Simulation summary

Crystal; Case; Functional; Interatomic distance d_B–N from the defect B, averaged over 4 adjacent N atoms [Å]
wurtzite GaN; boron atom occupying a gallium lattice site neighboring a manganese atom occupying a gallium lattice site, charge +1, C1 symmetry; PBEsol at r2SCAN's lattice; 1.653